Calculated properties

According to r2SCAN+rVV10 shifted to the HSE06 gap, C₁₆H₁₉NO (P1̄, no. 2) has a refractive index at 589 nm (at 25° from b) of 1.64, a refractive index at 589 nm (at 8° from a) of 1.79 and a refractive index at 589 nm (at 22° from c) of 2.07. At the DFT-r2SCAN level, ScZrGa (P63/mmc) shows a calculated band gap of 0.0 eV.